Simulation summary

With r2SCAN, we obtain for K2PbSn2Se4(010) surface [C2/m] (6.2 Å thick) a CBM depth below vacuum of 3.2 eV.